Simulation summary

crystal & symmetry & system & measured & functional & remark & result \\
\hline
MgPd2Ga & P4/mmm, no. 123 & - & - & SevenNet-l3i5 (machine-learned potential) & - & volume 15.5 A^3/atom \\
MgPb3Sn2Te6 & C2/m, no. 12 & - & - & PBEsol & doubtful & effective mass of electrons 0.19 m₀ \\
Ca2PdCu & Fm-3m, no. 225 & - & - & r2SCAN & - & ρ(300 K) 13.1 μΩ-cm \\
Hf4NiGe & I422, no. 97 & - & - & r2SCAN & - & polarization-averaged intraband plasma energy 3.174 eV; ab-plane unscreened plasma frequency 2.711 eV; Drude plasma energy ħω_p along the c axis 3.942 eV; ⟨ρλ⟩ (orientational average) 13.59 10⁻¹⁶ Ω m²; basal-plane ρλ 15.76 10⁻¹⁶ Ω m²; ρ_0λ along c 10.67 10⁻¹⁶ Ω m² \\
SnS & Cmc21, no. 36 & (001) biaxial strain, ε = -3% & unstrained SnS (orthorhombic, Pnma): smallest direct gap 1.3 eV & r²SCANh & - & computed minimum direct band gap 1.867 eV \\
NaAlAsH & P63mc, no. 186 & - & - & r2SCAN & - & lowest optical phonon frequency at Γ (imaginary shown as negative) 60.06 cm^-1; average electronic part of the relative permittivity 5.742; long-wavelength index of refraction (isotropic average) 2.396; optical anisotropy Δn (n_e − n_o) -0.444 \\
VSnSSe3 & Cm & - & - & rVV10 & doubtful: it relaxed to a cell whose proportions differ from the given one's by over 8% & magnetic moment per atom 0.18 Bohr magnetons per atom \\
FeIr2Rh & I-4m2 & at 2 GPa & - & r2SCAN & - & D(E) averaged from about 0.2 eV below to about 0.2 eV above E_F 0.700 states/eV per atom; Fermi-surface average of v_F 4.025 10⁵ m/s; spin polarization near E_F 7.08 %; maximum atom-resolved spin moment 3.246 Bohr magnetons \\
NiAs-type MgSe & - & (0001) biaxial strain, ε = +0.75% & - & PBEsol & - & lowest optical phonon frequency at Γ (imaginary shown as negative) 124.3 cm^-1; Tr(κ_L)/3 at room temperature 4.499 W m-1 K-1; basal-plane (⊥ c) lattice thermal conductivity at room temperature 3.904 W m-1 K-1; c-axis lattice thermal conductivity at room temperature 5.689 W m-1 K-1; directionally averaged lattice thermal conductivity at room temperature without isotope scattering 4.628 W m-1 K-1 \\
ordered Ga0.75Al0.25P & P-4m2, no. 115 & (001) biaxial strain, ε = -0.75% & - & LAK & - & volume 20.8 A^3/atom \\
BaSrCaFeO5 & Imm2, no. 44 & under 2 GPa pressure & - & optB86b-vdW & - & D(E) averaged from about 0.2 eV below to about 0.2 eV above E_F 0.406 states/eV per atom; spin polarization near E_F -88.39 %; maximum atom-resolved spin moment 2.199 Bohr magnetons \\
Zr2Ir3Al2 & R-3m, no. 166 & - & - & vdW-DF-C09 & doubtful: it includes the strain energy of another functional's geometry & formation energy per atom -0.80 eV/atom \\
RbTaSBr4 & C2 & - & - & HSE06+D3 & doubtful: it relaxed to a cell whose proportions differ from the given one's by over 8% & computed band-gap energy 3.29 eV \\
Cd4Zn4S7Se & P3m1, no. 156 & same cell size and shape as Mg4Zn4S7Se & - & PBEsol & - & lowest optical phonon frequency at Γ (imaginary shown as negative) 15.31 cm^-1 \\
BaAg2SiS3Se & P1, no. 1 & - & - & rev-vdW-DF2 & - & computed minimum direct band gap 1.190 eV \\
KCaBr3 & R-3, no. 148 & - & - & HSE06 & - & length of lattice vector a 7.659 Å; c 21.85 Å; mass density 2.862 g/cm³; mean nearest-neighbour (NN) spacing 2.978 Å; mean nearest-neighbour (NN) distance of bromine for a coordination number of 4 3.126 Å \\
V2Ru2Co3Pt & Fmmm, no. 69 & - & - & r2SCAN & - & mass density 11.46 g/cm³; mean nearest-neighbour (NN) spacing 2.550 Å; length of lattice vector a 7.153 Å; lattice parameter b 7.273 Å; c 7.532 Å; mean nearest-neighbour (NN) distance of platinum for a coordination number of 12 2.588 Å \\
YAsTe & P4/nmm, no. 129 & same cell size and shape as ScAsTe & - & HSE06 & - & D(E) averaged from about 0.2 eV below to about 0.2 eV above E_F 0.260 states/eV per atom \\
Al6MoWCo4 & I4/mmm, no. 139 & - & - & r2SCAN & - & D(E) averaged from about 0.4 eV below to about 0.4 eV above E_F 0.459 states/eV per atom; spin polarization near E_F 20.10 %; maximum atom-resolved spin moment 0.632 Bohr magnetons \\
CaCdBr2 & R-3m, no. 166 & - & - & PET-OMat-S (machine-learned potential) & doubtful: it relaxed to a cell whose proportions differ from the given one's by over 8% & incompressibility 8 GPa \\
Fe2Pd3Cu & P4/mmm & - & - & r²SCAN+rVV10 & - & magnetic moment per atom 1.20 Bohr magnetons per atom \\
Zr3S2Se4 & R3, no. 146 & under 1 GPa pressure & - & GFN1-xTB (tight binding) & doubtful: it relaxed to a cell whose proportions differ from the given one's by over 8% & computed band-gap energy 0.11 eV \\
BaPd2Cu3 & P6/mmm, no. 191 & - & - & PET-OMat-S (machine-learned potential) & - & volume 18.3 A^3/atom \\
Al2WO6 & P-31m, no. 162 & - & - & WC & - & effective mass of electrons 1.53 m₀ \\